Computed values

According to rSCAN, monoclinic WSnO5 [No. 6] (remark: doubtful) has a mean electron mass of 0.52 electron masses.
At the MS2 level, rhombohedral Ga3InP4 [No. 160] (+3% biaxial strain in the (0001) plane) shows a mean electron mass of 0.17 electron masses.
At the RPBE level, YLuAl2O6 [P-3m1] shows a mean electron mass of 0.39 electron masses.
At the GGA-PBEsol level, orthorhombic TiZrBa2O6 [No. 25] (-0.8% uniaxial strain along [100]) shows a mean electron mass of 0.68 electron masses.
According to GGA-PBEsol, tetragonal Zn2HgMgTe4 [No. 115] (-1.5% uniaxial strain along [100]) has a mean electron mass of 0.06 electron masses.
At the GGA-PBEsol level, a 2D form of ZrHfSe4 (+2.4% uniaxial strain in its plane, at right angles to a shortest lattice vector) (remark: doubtful) shows a mean electron mass of 0.30 electron masses.
According to WC, rhombohedral AlGaIn2O6 [No. 146] (+1.6% biaxial strain in the (0001) plane) has a mean electron mass of 0.18 electron masses.
At the DFT-LDA level, monoclinic ZrO2 shows a mean electron mass of 1.34 electron masses.
At the r²SCAN level, a sheet of BiSbTe3 shows a mean electron mass of 0.11 electron masses.
According to PBE+D3(BJ), CsCNS [Pnma] (+0.5% biaxial strain in the (001) plane) has a mean electron mass of 0.89 electron masses.
According to WC, InAl3O6 [R3] has a mean electron mass of 0.36 electron masses.
According to GGA-PBE, Mg4SSe2Te [P3m1] has a mean electron mass of 0.21 electron masses.
At the GGA-PBEsol level, hexagonal BN [No. 194] (+1.2% biaxial strain in the (0001) plane) shows a mean electron mass of 0.55 electron masses.
At the GLLB-SC level, triclinic H2SeO3 [No. 1] shows a mean electron mass of 1.25 electron masses.
According to r²SCAN+D3(BJ), tetragonal PbCsIBr2 [No. 123] has a mean electron mass of 0.18 electron masses.
At the GGA-PBEsol level, ScTaO4 [P-4m2] (remark: doubtful) shows a mean electron mass of 0.64 electron masses.
At the GGA-PBEsol level, 24R-ZnS (+1% uniaxial strain along [0001]) shows a mean electron mass of 0.17 electron masses. Measurements on unstrained ZnS (phase not stated) find an electron mass of 0.28 m_e (at Γ).
At the r²SCAN level, LaYLu2O6 [Pm] (+2% uniaxial strain along [100]) shows a mean electron mass of 0.63 electron masses.
According to GGA-PBEsol, monoclinic TiZr2HfO8 [No. 6] (+2.4% biaxial strain in the (001) plane) (remark: doubtful) has a mean electron mass of 3.17 electron masses.
At the GGA-PBE level, a 2D form of GeS (+1.2% biaxial strain in its plane) shows a mean electron mass of 0.37 electron masses.
According to GGA-PBEsol, trigonal CdZn2Mg3S3Se3 [No. 157] (-2.4% uniaxial strain along [0001]) has a mean electron mass of 0.15 electron masses.
At the GGA-PBE level, rhombohedral NbTaLi2O6 [No. 148] shows a mean electron mass of 0.60 electron masses.
According to r²SCAN, rhombohedral InLa2ScO6 [No. 146] has a mean electron mass of 0.94 electron masses.
According to RPBE, CdSiCS [P3m1] has a mean electron mass of 0.17 electron masses.
At the GLLB-SC level, orthorhombic Pb2STe [No. 25] (+3% biaxial strain in the (100) plane) shows a mean electron mass of 0.17 electron masses.
At the RPBE level, monoclinic Mg2GeSiO6 [No. 9] (+3% shear strain between [100] and [010]) shows a mean electron mass of 0.46 electron masses.
At the DFT-LDA level, BaSrTi2O6 [Pmm2] (+0.8% uniaxial strain along [001]) shows a mean electron mass of 0.64 electron masses.
According to GLLB-SC, tetragonal Sn2BiNaO6 [No. 99] (at 3 GPa) has a mean electron mass of 0.34 electron masses.
At the DFT-LDA level, rhombohedral GeSi2N4 [No. 160] (at 4 GPa) shows a mean electron mass of 0.37 electron masses.
According to DFT-LDA, tetragonal Al3As2Sb [No. 119] has a mean electron mass of 0.11 electron masses.
At the GFN1-xTB (tight binding) level, 4H-SiC (+2% biaxial strain in the (11-20) plane, other dimensions held) shows a mean electron mass of 0.54 electron masses. Experimentally, unstrained SiC (4H, P63mc) has an electron mass of 0.36 m_e (conductivity).
At the DFT-LDA level, rock-salt LiCl [Fm-3m] shows a mean electron mass of 0.42 electron masses.